{"formula": "C4Cl3CoO4Pb", "sg": "R3", "case": "on the lattice of C4Cl3CoO4Ge", "xc": "mBJ", "electron effective mass [m_e]": 4.55}
{"formula": "Ag3YGa2Se6 (silver yttrium gallium selenide)", "sg": "I-4", "xc": "r2SCAN", "electron effective mass [m_e]": 0.19}
{"formula": "GaCuSi2O6", "sg": "R3", "case": "+1% biaxial strain in the (0001) plane", "xc": "PBEsol", "remark": "doubtful: the gap is so narrow that the bands may be inverted", "electron effective mass [m_e]": 0.36}
{"formula": "ordered YAgSe0.75S0.25Te", "sg": "Pm", "case": "+1.8% shear strain between [001] and [010]", "xc": "r2SCAN+D3(BJ)-ATM", "remark": "doubtful", "electron effective mass [m_e]": 0.56}
{"formula": "spinel ZnGa2O4", "sg": "Fd-3m", "xc": "PBEsol+D3(BJ)", "electron effective mass [m_e]": 0.23}
{"formula": "FeSbSe", "sg": "P2_1/c", "case": "+2.4% biaxial strain in the (001) plane, other dimensions held", "xc": "PBEsol", "electron effective mass [m_e]": 0.79}
{"formula": "LiCd2AlTe4 (lithium cadmium aluminum telluride)", "sg": "I-42m", "xc": "PBEsol", "electron effective mass [m_e]": 0.14}
{"formula": "MgWN2", "sg": "P63/mmc", "xc": "r2SCAN+SOC", "electron effective mass [m_e]": 0.48}
{"formula": "ordered K0.2Na0.8I", "sg": "Immm", "xc": "PBEsol", "electron effective mass [m_e]": 0.27}
{"formula": "Zn2SeO", "sg": "P-4m2", "xc": "LAK", "electron effective mass [m_e]": 0.15}
{"formula": "ordered In0.5Al0.5N", "sg": "P-3m1", "xc": "PBEsol", "electron effective mass [m_e]": 0.18}
{"formula": "ScIn3S6 (scandium indium sulfide)", "sg": "R-3", "xc": "PBEsol", "electron effective mass [m_e]": 0.15}